Computed values

formula	symmetry	case	theory	remark	result
alpha-quartz SiO2	P3221	interstitial B, charge +1, C1 symmetry, atom: the defect's B, with 3 O as neighbours	DFT (r2SCAN)	the structure may be metastable in r2SCAN	single-atom spring constant k_max along the stiffest direction with all other atoms clamped 73.7 eV/Å²; second-largest eigenvalue of the single-atom Hessian (all other atoms frozen) 36.1 eV/Å²; lowest eigenvalue of the single-atom Hessian (all other atoms frozen) 12.2 eV/Å²
beryllium	No. 194	(10-12) coherent twin boundary	LDA on r2SCAN geometries	not checked against measurements	fault energy per unit area 743 mJ/m²
TaSi2-on-TaSi2(10-12) thermal ALD (Si-terminated starting surface, TaI5 pulse then SiH2Cl2 pulse)	-	doses: 10 Pa for 2 s then 100 Pa for 10 s, with 5 s purges	a mean-field microkinetic model on RPBE//rev-vdW-DF2 (worse than guessing on published processes)	this model missed its lab check; growth from the precursor alone may be false	onset temperature of the ALD window in a scan from 50 to 400 °C 350 °C; T_max of the ALD window (temperature scan from 50 to 400 °C) 375 °C
CH3C(O)2CHC(CH3)O* → acac* + O* on the Rh(211) surface	-	acac: acetylacetonate	optB88-vdW//rev-vdW-DF2	not checked against measurements	ΔE of reaction with adsorbates at infinite separation -0.90 eV
WO* + * → W* + O* on Si-terminated tetragonal WSi2(112), with * a surface site	-	-	optB88-vdW//rev-vdW-DF2	this method puts whole depositions too far uphill; the surface itself rearranges	ΔE of reaction with adsorbates at infinite separation 0.88 eV
amorphous InGaZnO4	-	Zn atom (bonded to 4 O; 3.95 Å from the defect) at interstitial H (charge +1; as a hydroxyl; nearest metals Ga at 2.4 Å, In at 2.6 Å, Ga at 2.8 Å, Ga at 2.9 Å and Zn at 3.0 Å)	LAK on r2SCAN geometries	such values missed their lab check; a learned potential made the glass; includes a lasting rearrangement of the glass	⁶⁷Zn quadrupole coupling constant (C_Q) -22.7 MHz
TiSi2	Fddd	free-standing 1.21 nm diameter [100] nanowire, with a the shortest axis and c the longest, 39 atoms per repeat, as Ti13Si26	DFT (r2SCAN)	partly reconstructed from the ideal cut	density of states at the Fermi level 0.457 states/(eV atom)
amorphous Ga2O3 containing one interstitial O2 molecule	-	E_F = E_CBM, with respect to O2(g), site bordering a void, geometry at charge 0: spin-triplet O2, both O atoms without metal bonds	HISS	a learned potential made the glass; not checked against measurements, and a related check on crystals missed; without dispersion; one site in one model	E_f (q = 0) 1.00 eV; E_f (q = -1) 0.22 eV; E_f (q = -2) -1.99 eV
gas-phase reaction Bi(NEtMe)3 + H2O → Bi(NEtMe)2(OH) + HNEtMe	-	-	transition-state theory on ωB97M(2)//PBE0-D3(BJ)	not checked against measurements; the barrier from the reactants' complex may be much higher	log10 k_eff (s⁻¹) per molecule at 100 Pa co-reactant pressure and 200 °C 1.5; log10 k_eff (s⁻¹) per molecule at 100 Pa co-reactant pressure and 300 °C 1.6; log10 k_eff (s⁻¹) per molecule at 100 Pa co-reactant pressure and 400 °C 1.7
Al(acac)(CH3) adsorbed on Al/Rh-terminated RhAl(110)	-	acac: acetylacetonate	RPBE//rev-vdW-DF2	the same calculation in rev-vdW-DF2 missed its lab check	formation energy referenced to solid Al and gas-phase CH4, H2O and H2 5.17 eV
perovskite-type SrTiO3 co-doped on the O sublattice with 1 N and 1 F per 8 formula units	-	zero-stress geometry in P1, lowest-energy atomic arrangement found, axes chosen so that a_pc ≤ b_pc ≤ c_pc	r2SCAN+rVV10	not checked against measurements; its symmetry isn't settled	lattice parameter a 3.885 Å; unit-cell edge length b 3.887 Å; lattice parameter c 3.949 Å; formula unit volume V_fu 59.63 Å³; mean angle subtended at a shared anion by adjacent octahedral cations 171.8 °; largest departure of a unit-cell angle from 90° 0.1 °
monoclinic zirconia	No. 14	interstitial O paired with interstitial O (O_i–O_i), charge +1, spin 1/2, about C1 symmetry, nucleus: Zr with 8 O at 2.05 to 2.83 Å, 2.83 Å from the atom with the most spin	PBEsol on HSE06 geometries	-	C_Q(⁹¹Zr) -34.8 MHz; atomic spin population (Voronoi partitioning) 0.002 electrons
gaseous Si(OH)(OEt)3	-	name: triethoxy(hydroxy)silane	B2GP-PLYP-D3(BJ)//ωB97X-D3(BJ)	not checked against measurements	VIE 10.07 eV; IE_ad 9.48 eV
amorphous multicomponent oxide with In, Ga and Zn cations in a mole ratio of 5:1:6	-	In atom (with a share of the trapped electrons; neighbours O at 2.11, 2.14, 2.22 and 2.28 Å; nearest metal In at 3.09 Å; 3.44 Å from the defect) at interstitial H (charge -1; as a hydroxyl; nearest metals In at 2.5 Å, In at 2.6 Å, Zn at 2.6 Å, Zn at 2.7 Å and In at 2.9 Å)	r2SCAN ΔSCF	not checked against measurements; a learned potential made the glass; it may ionize in a larger cell; metals trap two of the electrons, and in HSE06 such forms are almost never as stable as charge +1; includes a lasting rearrangement of the glass; without the cell's charged background, about 0.2 eV higher per unit of positive charge	In 3d core-level binding energy shift relative to the In average in the defect-free film -0.19 eV
pristine m-HfO2(-111)	-	ordered monolayer of the thiol C12H23F3S (R-SH → RS* + H*, R = 12,12,12-trifluorododecyl, H* on a surface anion)	optB88-vdW on rev-vdW-DF2 geometries	this kind of calculation missed its lab check; at one density or more, protons moved, so the layer isn't quite the equation's product	preferred areal density based on per-molecule energy (2.29 versus 4.58) 2.29 molecules/nm²
Si-N bond scission by aqueous H2SO4 in Si(OH)3-NHSiH3 (a model cluster for Si3N4)	-	microsolvated by 3 additional H2O, c(preassociated etchant) = 1 mol/L, associative path	ωB97M-V/C-PCM//B3LYP-D4	this method missed its lab check; the change with temperature is unreliable; ωB97M-V's Si-N barriers are far below those from measured etch rates	log10 of the per-bond transition state theory rate in s⁻¹ at 80 °C with 1 M preformed etchant complex 7.7; log10 of the per-bond transition state theory rate in s⁻¹ at 160 °C with 1 M preformed etchant complex 6.6
In_Se defect in a free-standing 2H-WSe2 monolayer	-	-	hybrid DFT (HSE06)	such sites, shapes and spins missed their lab check	M_tot (spin only, q = +1) 0.0 μB; In–W bond length to the nearest neighbor (q = +1) 3.57 Å; Bader partial charge on the In atom, cell charge +1 0.60 e; M_tot (spin only, q = 0) 1 μB; In–W bond length to the nearest neighbor (q = 0) 3.36 Å; Bader partial charge on the In atom, cell charge 0 0.50 e
electron-impact fragmentation of MoF3Cl3 gas into the cation MoF3Cl2⁺ and the atomic anion Cl⁻	-	-	B2GP-PLYP-D3(BJ)//ωB97X-D3(BJ)	not checked against measurements	minimum energy thermochemically required for the reaction at 0 K 7.68 eV
HCOOH adsorbed on Ru(0001) already carrying 9.8 CO adsorbates per square nanometre	-	cell cross-section 1.02 nm^2	r2SCAN+rVV10//rev-vdW-DF2	the same calculation in rev-vdW-DF2 missed its lab check on clean surfaces	ΔE_ads (negative for stable adsorption) -1.41 eV; change in adsorption energy relative to the clean surface (positive = weaker binding) -0.39 eV
zincblende silicon carbide	-	Ti in an interstitial position (Ti_i), q = +4, without phonon-carrier scattering	r2SCAN + T-matrix and Boltzmann transport	this method missed its lab check on dopants that give free carriers; the defect's scattering is probably a little low; may not be converged in the phonon mesh	n_defect for a 10% reduction in κ_L at 300 K 3.9e+18 per cm³; n_defect for a 50% reduction in κ_L at 300 K 7.1e+19 per cm³
S–Zr pair (neutral atoms, isolated)	-	lowest electronic state found, relative to the separated-atom limit	scalar-relativistic Hartree-Fock	not checked against measurements	energy relative to the separated atoms at R = 0.2 Å 11618.6 eV; energy relative to the separated atoms at R = 0.25 Å 7111.9 eV; energy relative to the separated atoms at R = 0.3 Å 4650.8 eV; energy relative to the separated atoms at R = 0.35 Å 3226.6 eV; energy relative to the separated atoms at R = 0.4 Å 2332.4 eV; energy relative to the separated atoms at R = 0.45 Å 1676.2 eV
transition state of the gas-phase silylation Ni(acac)2 + SiH4 → Ni(SiH3)(acac) + Hacac	-	triplet path; Hacac: acetylacetone (enol), acac: acetylacetonate	ωB97X-V	-	forming H–O bond length 1.16 Å; MBO of the forming H–O bond 0.46
wurtzite AlN co-doped with Li (8.33% of cation sites) and Ta (8.33% of cation sites)	-	zero pressure, one Al40Li4Ta4N48 SQS, single-domain state	DFT (LDA)	not checked against measurements	piezoelectric tensor element e33 2.56 C/m2; piezoelectric tensor element e31 -0.74 C/m2; piezoelectric tensor element e15 -0.29 C/m2; effective piezoelectric stress coefficient e31,f of a clamped film -2.09 C/m2
(110)-oriented silicon with hydrogen surface termination outside the reaction site	-	band of the wag of AsH2 bonded to Si (one mode per cell) at the reacting site after the step AsH3(g) → AsH2* + H* (at two bonded surface atoms (bare Si and bare Si)), supercell cross-section 1.3 nm²	r2SCAN+rVV10	the product may have lower forms	band composition (share of the assigned motion) 78 %